Simulation summary

Within DD-RSH-CAM, an indium atom occupying a hafnium lattice site (In$_\text{Hf}$) in monoclinic hafnia (No. 14) (remark: a charge may not be stable; this method missed its lab check) is found to have a transition level below conduction band (-1/-3) of 0.12 eV.
The band of the up-and-down vibration of H bonded to three Ru (one mode per cell) at the reacting site after the step H2O → OH* + H* (H2O dissociates at a bond to H) on bare ruthenium (0001) substrate (lateral cell size 1.0 nm²) was studied in rev-vdW-DF2 (remark: not checked against measurements; the product may have lower forms), where its infrared intensity (per cell, field normal to the surface) equals 0.2 km/mol.
B on Si's site next to N on O's site in alpha-quartz SiO2 (P3221) (in its lowest form at each charge) was studied in DD-r²SCAN (remark: the spin is unsure; not checked against measurements), where its relaxation volume (charge 0) equals -6.8 Å³.
Within DD-PBE0 on HSE06 geometries, the copper-lanthanum pair (Cu$_\text{i}$–La$_\text{Al}$) in α-aluminum oxide (charge 0, spin 1/2, about C1 symmetry, nucleus: Al with 6 O at 1.77 to 2.11 Å, 4.08 Å from the atom with the most spin) (remark: this charge is never the stable one) is found to have a quadrupole coupling eQVzz/h of ²⁷Al of -15.6 MHz and a net spin on the atom (in its Voronoi cell) of 0.006 electrons.